Calculated properties

HISS gives substitutional zinc (Zn_Si) near the interface in an amorphous SiO₂-on-InGaZnO₄ stack, both layers amorphous (d = 0.5 Å from interface 2 into a-SiO₂, local coordination 4 × O) (remark: one site in one model; shallow levels aren't counted; includes a wider rearrangement of the stack) a stable charge with the Fermi level at the VBM of amorphous InGaZnO4 of 0.00 e and a stable charge with the Fermi level at the CBM of amorphous InGaZnO4 of -2 e.